rhombohedral CoPtPd5 intermetallic in R3m, rhombohedral; MACE-MPA-0 (machine-learned potential); lowest optical-branch frequency at the BZ center (negative for an imaginary mode): 37.14 1/cm
monoclinic Al2Si2O7 in P21/c, monoclinic; DFT-PBEsol; lowest optical-branch frequency at the BZ center (negative for an imaginary mode): 128.9 1/cm
Pb3CdTe4 in P-43m; GFN1-xTB (tight binding); lowest optical-branch frequency at the BZ center (negative for an imaginary mode): -26.36 1/cm
tetragonal FePd6Ni intermetallic in P4/mmm, tetragonal; EAM (force field); lowest optical-branch frequency at the BZ center (negative for an imaginary mode): 97.91 1/cm
monoclinic Pt3Ni4Sn intermetallic in C2/m, monoclinic; DFT-PBEsol; lowest optical-branch frequency at the BZ center (negative for an imaginary mode): 77.56 1/cm
MnFeCo20Pd2 in Amm2; SevenNet-0 (machine-learned potential); lowest optical-branch frequency at the BZ center (negative for an imaginary mode): -50.44 1/cm
trigonal cesium potassium sodium phosphide CsKNaP in P-3m1, trigonal; DFT-r2SCAN; lowest optical-branch frequency at the BZ center (negative for an imaginary mode): 42.58 1/cm
cubic TiAg2Al intermetallic in Fm-3m, cubic; HSEsol; lowest optical-branch frequency at the BZ center (negative for an imaginary mode): 117.4 1/cm
MgTiH6 in R-3; WC; lowest optical-branch frequency at the BZ center (negative for an imaginary mode): -1213 1/cm
hexagonal TaMnPd6 intermetallic in P-6m2, hexagonal; PET-OMat-S (machine-learned potential); lowest optical-branch frequency at the BZ center (negative for an imaginary mode): 66.64 1/cm
rhombohedral lithium lanthanum telluride LiLaTe2 in R-3m, rhombohedral; DFT-HSE06; lowest optical-branch frequency at the BZ center (negative for an imaginary mode): 88.16 1/cm
tetragonal SrZn6 intermetallic in P4/mmm, tetragonal; DFT-PBEsol; lowest optical-branch frequency at the BZ center (negative for an imaginary mode): 46.48 1/cm
21H-carborundum in P3m1, trigonal, +3% biaxial strain in the (0001) plane, other dimensions held; DFT-PBEsol; lowest optical-branch frequency at the BZ center (negative for an imaginary mode): 43.83 1/cm; mean high-frequency relative permittivity: 7.349; mean long-wavelength refractive index: 2.711; signed birefringence (nε − nω): -0.006; vs expt.: unstrained SiC (3C, F-43m): electronic permittivity = 6.52; unstrained SiC (phase not stated): refractive index = 2.7 (at 488 nm, 298 K); unstrained SiC (α (4H or 6H)): size of the birefringence = 0.043 (single crystal, at 589 nm)
Ti2PdNiSi4 in Pm; PET-OMat-S (machine-learned potential); lowest optical-branch frequency at the BZ center (negative for an imaginary mode): 55.59 1/cm
tetragonal TiCoAgAl intermetallic in I-4m2, tetragonal; PET-OMat-S (machine-learned potential); lowest optical-branch frequency at the BZ center (negative for an imaginary mode): 117.2 1/cm
tetragonal Ti10Mn8FeNi intermetallic in I4/mmm, tetragonal; MACE-MPA-0 (machine-learned potential); lowest optical-branch frequency at the BZ center (negative for an imaginary mode): 63.86 1/cm
C14H14N4O4 in P-1, at 1 GPa; rVV10; lowest optical-branch frequency at the BZ center (negative for an imaginary mode): 77.77 1/cm
tetragonal LaPd6Pb intermetallic in P4/mmm, tetragonal; DFT-PBEsol; lowest optical-branch frequency at the BZ center (negative for an imaginary mode): 77.87 1/cm
orthorhombic CrOs3 intermetallic in Pmmn, orthorhombic; HISS; lowest optical-branch frequency at the BZ center (negative for an imaginary mode): 100.1 1/cm
Co6N in P-31m; MACE-MPA-0 (machine-learned potential); lowest optical-branch frequency at the BZ center (negative for an imaginary mode): 134.5 1/cm
tetragonal calcium magnesium lead phosphide CaMgPb2P4 in I-4, tetragonal; PET-MAD-S 1.6+D3(BJ) (machine-learned potential); lowest optical-branch frequency at the BZ center (negative for an imaginary mode): 62.01 1/cm
scheelite-type rubidium perrhenate, +3% biaxial strain in the (100) plane; DFT-r2SCAN; lowest optical-branch frequency at the BZ center (negative for an imaginary mode): 41.46 1/cm; mean high-frequency relative permittivity: 2.516; mean long-wavelength refractive index: 1.586
monoclinic indium gallium aluminum oxide InGaAl2O6 in Cm, monoclinic; SevenNet-0 (machine-learned potential) (remark: doubtful: it relaxed to a cell whose proportions differ from the given one's by over 8%); lowest optical-branch frequency at the BZ center (negative for an imaginary mode): 70.97 1/cm
CH8N4O4Se in P-1; MACE-MPA-0+D3(BJ) (machine-learned potential); lowest optical-branch frequency at the BZ center (negative for an imaginary mode): 46.39 1/cm